Simulation summary

r2SCAN run on cobalt monosilicide (space group C2/m, No. 12) finished: mean distance from Si to its 6 nearest neighbours = 2.334 Å